{"formula": "Sc₉Se₂", "sg": "Cmc2₁", "xc": "r2SCAN", "magnetisation [T]": 0.005, "spin polarisation at Fermi level [%]": 5}
{"formula": "Cs₃Tl₃CdBr₈", "sg": "R3̄m", "xc": "r²SCAN+rVV10", "energy above hull [meV/atom]": 68, "cohesive energy [eV/atom]": 2.87, "density [g/cm³]": 4.65, "formation energy with spin-orbit coupling [eV/atom]": -1.326}
{"formula": "Ca₅Zn₃", "sg": "I4/mcm", "xc": "r2SCAN", "volume [Å³ per atom]": 29.4}
{"formula": "Ta₃W", "sg": "Pm3̄n", "xc": "r2SCAN", "field gradient Vzz (Ta) [×10²¹ V/m²]": 23.6, "field gradient's asymmetry (Ta)": 0.00, "quadrupole coupling size (Ta) [MHz]": 1807, "highest NQR line (Ta) [MHz]": 387, "field gradient Vzz (W) [×10²¹ V/m²]": 0.00}